water-induced Mo–O bond scission in aqueous MoO2(OH)-OMoO2OH (a molecular model of MoO3), hydrolysis in pure H₂O, 3 explicit waters in addition to the reactants | LC-ωPBE-D3(BJ)/SMD//B3LYP-D4 (remark: this method missed its lab check; includes the metal's uptake of water; the metal may hold too few waters; forms with a further bridge, which can be much lower, were left out) | free energy of the pre-reaction complex with respect to the isolated reactants at 25 °C: -9.5 kJ mol⁻¹ | product-complex free energy at 25 °C, referenced to the free reactants: 17.3 kJ mol⁻¹
pristine Al(111) after an uptake of 3.6 O atoms nm⁻², recoil ejection of AlO from the surface, outward normal recoil on the AlO moiety as a whole, bridging ligands shared with neighbours included, surface coordination 6 Al-Al/1 Al-O/2 O-Al, Al 0.61 Å down from the highest atom, 0.83 nm² surface cell, 0 K, 12.33 eV, one trajectory | r2SCAN molecular dynamics | Δr_max of the slab atoms as the ejected AlO comes clear: 2.50 angstrom
hydroxylated wurtzite ZnO(0001) with a bridging OH density of 5.6 × 10¹⁴ cm⁻², Ta atom (in Cl4Ta; bonded to 4 Cl, and to 2 O of the surface) of reacted TaCl5 (split into Cl4Ta (on O and Zn) and Cl (on Zn)), 0.92 nm⁻² coverage | HSE06 ΔSCF on r2SCAN+rVV10 geometries (remark: its lab check passed, but had no case like this; the slab has an unscreened polarization field; the slab's own field lowers the top's lines by roughly 0.2 eV against the substrate's; its calibration, in a metal, may not carry over; other products may be lower; less sure, as electrons probably drifted into a level that the hole pulls down; less sure for a transition metal in a compound) | EB(Ta 4f7/2) (adsorbate-free surface E_vac = 0, calibrated to one experimental line): 29.60 eV
the aqueous equilibrium [TeO(OH)2(H2O)] + C2H4O2 ⇌ [Te(C2H3O2)(OH)3(H2O)], ligand, in any protonation state: acetate | ωB97M-V/C-PCM//B3LYP-D4 with no outer waters (remark: not checked against measurements, and ωB97M-V/SMD's mean absolute error on binding constants is 9.3 log units) | log10 equilibrium constant (25 °C): 2.5
beta-silicon nitride [P6_3/m, No. 176], germanium–germanium complex (GeSi–GeSi), charge state -2 | DFT (r2SCAN) (remark: such values missed their lab check) | Si 2p initial-state CLS (binding-energy scale, perfect-crystal reference) of one atom at a distance of 3.6 Å from the defect centre: -1.86 eV | Si 2p initial-state CLS (binding-energy scale, perfect-crystal reference) of one atom at a distance of 3.8 Å from the defect centre: -1.11 eV
HfZrO4 (HZO) [Pc, No. 7], hydrogen–fluorine complex (H_i–F_O), O position, neighbour shell 1 Hf + 2 Zr averaging 2.11 Å, spin moment 0 μB at q = +2, 1 μB at q = +1 | DD-r2SCAN + one-dimensional multiphonon theory with HSE06 coupling (remark: one charge is never the lowest (negative U); the pair isn't bound at some charges; from an extrapolated curve; near or past the s-wave limit, so it only shows fast capture; such values missed their lab check badly, and real capture can be far faster) | direct multiphonon electron capture cross-section at room temperature, charge state +2: 7.8e-13 cm²
non-crystalline In–Ga–Zn oxide with [In]:[Ga]:[Zn] = 3:1:2, O atom (neighbours Ga at 1.89 Å (which has 5 O), In at 2.14 Å (6 O), In at 2.21 Å (6 O), In at 2.37 Å (5 O)), quenched, defect-free, sample ID 7, 1 eV broadening applied, energy calibrant: measured ZnO peak | r2SCAN with half a core hole (remark: such values missed their lab check; a learned potential made the glass) | O K-edge absorption onset at a cross section of 0.25 Mb: 531.72 eV | absorption-weighted mean photon energy ⟨E⟩ at the O K edge from 528 to 548 eV: 538.81 eV | oxygen K-edge absorption peak energy (1st of 2 peaks): 533.9 eV | E_peak (O K-edge XAS, 2nd of 2 peaks): 538.8 eV
bare Ta(110) surface, ordered monolayer of the sulfonic acid C4H10O3S (R-SO3H → RSO3* + ½ H2, R = butyl), 1-molecule cell, 4.35 molecules/nm² | rev-vdW-DF2 (remark: not checked against measurements) | reaction energy per molecule relative to the uncoated surface and gas-phase molecules (negative = favorable): -2.73 eV | ΔE_rxn per unit area (vs uncoated surface + gas, negative if exothermic): -11.9 eV/nm² | substrate work function before coating: 5.03 eV
defective rutile TiO2 with 4 Ti substituted by P and 1 additional Ti atom removed in a cell of 12 formula units, lowest-energy arrangement identified, zero stress, space group C2, ideal rutile cell setting with a ≤ b | DFT (LDA) (remark: the same calculation in PBEsol on the r2SCAN+rVV10 structure missed its lab check; the rutile cell is partly reconstructed) | clamped-ion permittivity ε∞,a: 4.87 | high-frequency dielectric constant along b: 5.07 | ε∞ along c: 4.79
non-crystalline In–Ga–Zn oxide with [In]:[Ga]:[Zn] = 10:1:1, O atom (bonded to 1 In, 1 Ga and 1 Zn at 1.82 to 2.07 Å), pristine, quenched model 7 | LAK on r2SCAN geometries (remark: such values missed their lab check; a learned potential made the glass) | electric quadrupole coupling constant C_Q of the O-17 nucleus: 4.12 MHz
In-La co-doped wurtzite AlN with 16.7% In and 16.7% La on the cation sites, zero external stress, single Al32In8La8N48 SQS cell, concerted ferroelectric switching via layered hexagonal geometry | r2SCAN+rVV10 | transition-state cell volume normalized per cation site: 25.01 Å3 | c/a ratio at the transition state: 1.352 | theoretical energy band gap (at the transition state): 1.71 eV
cubic diamond (carbon), zinc on a lattice site (ZnC), neutral charge state, spin moment 2 μB, defect density 1×10²⁰ cm⁻³ | r2SCAN + T-matrix and Boltzmann transport (remark: this method missed its lab check; leaves out scattering by the defect's spin or reorientation; rough, as its spin state depends on the k-points) | mean phonon-defect scattering rate at 4 THz (mass perturbation only): 1.1 ns⁻¹ | mean phonon-defect scattering rate at 6 THz (mass perturbation only): 9.1 ns⁻¹ | mean phonon-defect scattering rate at 8 THz (mass perturbation only): 71 ns⁻¹ | mean phonon-defect scattering rate at 12 THz (mass perturbation only): 300 ns⁻¹ | mean phonon-defect scattering rate at 16 THz (mass perturbation only): 80 ns⁻¹ | mean phonon-defect scattering rate at 24 THz (mass perturbation only): 75 ns⁻¹